First-principles data

DFT (PBEsol) run on cubic CuPbSb (copper lead antimonide) (P2_13) finished: average DOS within approximately ±0.4 eV of the Fermi level = 0.528 states/eV per atom, highest zone-center phonon frequency of the computed cell = 188.8 cm-1
DFT (PBEsol) run on tetragonal TbOs2Si2 (terbium osmium silicide) (I4/mmm) finished: average DOS within approximately ±0.4 eV of the Fermi level = 1.524 states/eV per atom, largest atomic spin magnetic moment = 5.948 μ_B [experimental value: ordered moment 8.85 μB (for Tb)]
DFT (PBEsol) run on Ba2PtCuSb2 (Amm2) finished: average DOS within approximately ±0.4 eV of the Fermi level = 0.446 states/eV per atom
MS2 run on tetragonal intermetallic BaZn (P4/mmm) finished: average DOS within approximately ±0.4 eV of the Fermi level = 0.824 states/eV per atom, E − E(CsCl-type) = -1.14 meV atom⁻¹
DFT (PBEsol) run on Au4SnPbSb4 (C2/m) finished: average DOS within approximately ±0.4 eV of the Fermi level = 0.484 states/eV per atom, highest zone-center phonon frequency of the computed cell = 129.5 cm-1, ΔE_mix vs. R-3m Au2SnSb2 and R-3m Au2PbSb2 = 1.376 meV atom⁻¹
hybrid DFT (HSE06) run on β-Ti3Au (Pm-3n) finished: average DOS within approximately ±0.4 eV of the Fermi level = 0.654 states/eV per atom
rVV10 run on orthorhombic NbReMo2Se8 (niobium rhenium molybdenum selenide) (Pmm2), +3% biaxial strain in the (010) plane, other dimensions held finished: average DOS within approximately ±0.4 eV of the Fermi level = 0.476 states/eV per atom, E_strain = 20.34 meV atom⁻¹, direction-averaged in-plane stress σip (positive for tension) = 4.870 GPa
hybrid DFT (HSE06) run on orthorhombic intermetallic WPd3 (Fmmm) finished: average DOS within approximately ±0.4 eV of the Fermi level = 0.476 states/eV per atom, highest zone-center phonon frequency of the computed cell = 255.1 cm-1
DFT-LDA run on orthorhombic intermetallic LuTi2Al3Ga (Fmm2) finished: average DOS within approximately ±0.4 eV of the Fermi level = 0.903 states/eV per atom
optB88-vdW run on monoclinic intermetallic Mg3Pd6Ag2Au (C2/m), +1.6% biaxial strain in the (001) plane, other dimensions held finished: average DOS within approximately ±0.4 eV of the Fermi level = 0.380 states/eV per atom
DFT (r2SCAN) run on orthorhombic intermetallic Ti2Ta2Mn (Fmmm) finished: average DOS within approximately ±0.4 eV of the Fermi level = 0.960 states/eV per atom, highest zone-center phonon frequency of the computed cell = 312.2 cm-1
DFT (PBEsol) run on FeB-type hafnium monosilicide finished: average DOS within approximately ±0.4 eV of the Fermi level = 0.275 states/eV per atom
hybrid DFT (HSE06) run on hexagonal intermetallic BaMg2Ag3 (P6/mmm) finished: average DOS within approximately ±0.4 eV of the Fermi level = 0.440 states/eV per atom, highest zone-center phonon frequency of the computed cell = 231.0 cm-1
r²SCAN+SOC run on LiMg3La2Pd4 (C222) finished: average DOS within approximately ±0.4 eV of the Fermi level = 0.468 states/eV per atom, ΔE_mix vs. I4/mmm Mg2LaPd2 and I4/mmm Li2LaPd2 = -3.704 meV atom⁻¹
r²SCAN+D3(BJ)-ATM run on rhombohedral Pt3O8 (platinum oxide) (R-3) finished: average DOS within approximately ±0.4 eV of the Fermi level = 0.590 states/eV per atom
DFT-LDA run on CoPtAl2 (P21) finished: average DOS within approximately ±0.4 eV of the Fermi level = 0.714 states/eV per atom, largest atomic spin magnetic moment = 0.000 μ_B
hybrid DFT (HSE06) run on monoclinic intermetallic CoCu3 (C2/m) finished: average DOS within approximately ±0.4 eV of the Fermi level = 0.277 states/eV per atom, spin polarization ratio near the Fermi energy = -21.88 %, largest atomic spin magnetic moment = 2.162 μ_B
DFT-LDA run on orthorhombic intermetallic ScMnFe2Co2 (Imm2) finished: average DOS within approximately ±0.4 eV of the Fermi level = 1.073 states/eV per atom, spin polarization ratio near the Fermi energy = -21.12 %, largest atomic spin magnetic moment = 3.371 μ_B
HSE12s run on cubic Co3Si (cobalt silicide) (Pm-3m) finished: average DOS within approximately ±0.4 eV of the Fermi level = 0.212 states/eV per atom, spin polarization ratio near the Fermi energy = 26.38 %, largest atomic spin magnetic moment = 1.774 μ_B
DFT (PBEsol) run on TaNbPd2 (P4/mmm) finished: average DOS within approximately ±0.4 eV of the Fermi level = 0.720 states/eV per atom, highest zone-center phonon frequency of the computed cell = 231.8 cm-1, ΔE_mix vs. P4/mmm NbPd and P4/mmm TaPd = -3.468 meV atom⁻¹
hybrid DFT (HSE06) run on orthorhombic WTiMo2Te8 (tungsten titanium molybdenum telluride) (Pmm2), at 1 GPa finished: average DOS within approximately ±0.4 eV of the Fermi level = 0.289 states/eV per atom
hybrid DFT (HSE06) run on trigonal In2S (indium(I) sulfide) (P-3m1) (remark: doubtful) finished: average DOS within approximately ±0.4 eV of the Fermi level = 0.269 states/eV per atom
DFT (PBEsol) run on VP (P-6m2) (remark: doubtful: the average over energy may be far from the value at the Fermi level itself, and can even change the other way) finished: average DOS within approximately ±0.4 eV of the Fermi level = 0.447 states/eV per atom
hybrid DFT (HSE06) run on tetragonal YTi2AlC (yttrium titanium aluminum carbide) (P4/mmm) finished: average DOS within approximately ±0.4 eV of the Fermi level = 0.540 states/eV per atom
DFT (r2SCAN) run on tetragonal Ti5TaC3N3 (P4mm) finished: average DOS within approximately ±0.4 eV of the Fermi level = 0.321 states/eV per atom
hybrid DFT (HSE06) run on orthorhombic intermetallic Ta5Pd (Cmmm) finished: average DOS within approximately ±0.4 eV of the Fermi level = 0.681 states/eV per atom
DFT (r2SCAN) run on monoclinic intermetallic Ca3Hf2ZrBi6 (C2/m) finished: average DOS within approximately ±0.4 eV of the Fermi level = 0.242 states/eV per atom, highest zone-center phonon frequency of the computed cell = 178.8 cm-1, ΔE_mix vs. R-3m CaZrBi2 and R-3m CaHfBi2 = -0.005 meV atom⁻¹
LAK run on cubic Ag3SbO4 (P-43n), -1% uniaxial strain along [110] finished: average DOS within approximately ±0.4 eV of the Fermi level = 0.368 states/eV per atom
HISS run on tetragonal intermetallic Zr2TiSn (P4/mmm) finished: average DOS within approximately ±0.4 eV of the Fermi level = 0.795 states/eV per atom
optB88-vdW run on tetragonal intermetallic Y3PdLiAg (I4/mmm) finished: average DOS within approximately ±0.4 eV of the Fermi level = 0.859 states/eV per atom
DFT (PBEsol) run on Hf2WPd (Cmmm) (remark: doubtful: it relaxed to a cell whose proportions differ from the given one's by over 8%) finished: average DOS within approximately ±0.4 eV of the Fermi level = 0.685 states/eV per atom, highest zone-center phonon frequency of the computed cell = 170.3 cm-1
hybrid DFT (HSE06) run on tetragonal Ru4La4Si3Ge (I4mm) finished: average DOS within approximately ±0.4 eV of the Fermi level = 0.555 states/eV per atom